Simulation summary

Task: estimate the DFT (PBE) result for oxygen incorporated on the nitrogen sublattice (site 2 of 2) in beta-Ge3N4 (1 in 16).
Answer: calculated maximum bandgap in the neighbourhood of the Fermi energy 1.195 eV and calculated gap between the highest occupied and lowest unoccupied levels 0.000 eV

Task: estimate the HSE06@PBE result for W4S5Se3 (P1).
Answer: calculated maximum bandgap in the neighbourhood of the Fermi energy 1.331 eV and calculated gap between the highest occupied and lowest unoccupied levels 1.331 eV